Computed values

* Ca2YAl9 [R-3m], point defect Vac_Al⁰ (site 1 of 3), vs. pure elements, 48 atoms/cell: PBEsol defect formation energy 1.44 eV
* Sc5CuS8 [F-43m], point defect He_i⁰, vs. pure elements, 28 atoms/cell: LDA (remark: doubtful: it includes the strain energy of another functional's geometry) defect formation energy 0.27 eV